## amorphous phase of In-Ga-Zn-O with 4:2:3 cation stoichiometry, In atom (with a share of the trapped electrons; neighbours O at 2.10, 2.15, 2.17 and 2.29 Å; nearest metal Zn at 3.18 Å; 3.62 Å from the defect) at interstitial H (charge -1; as a hydroxyl; nearest metals Zn at 2.3 Å, Zn at 2.5 Å, Zn at 2.7 Å, In at 2.7 Å and In at 2.8 Å)
LAK ΔSCF on r²SCAN geometries results
remark: not checked against measurements; a learned potential made the glass; it may ionize in a larger cell; metals trap two of the electrons, and in HSE06 such forms are almost never as stable as charge +1; without the cell's charged background, about 0.2 eV higher per unit of positive charge
In 3d chemical shift in binding energy, referenced to the average of all In sites in the defect-free film: -1.02 eV

## InGaZnO4 in the amorphous state, In atom (neighbours O at 2.06, 2.12, 2.13 and 2.19 Å; H at 1.86 Å; nearest metal In at 3.16 Å; 1.86 Å from the defect) at interstitial H (charge -1; as H on metal; nearest metals In at 1.9 Å, In at 2.2 Å, Ga at 2.6 Å, Ga at 2.6 Å and Zn at 2.8 Å)
r²SCAN ΔSCF results
remark: not checked against measurements; a learned potential made the glass; usually not the lowest form at this charge; without the cell's charged background, about 0.2 eV higher per unit of positive charge
In 3d chemical shift in binding energy, referenced to the average of all In sites in the defect-free film: -0.27 eV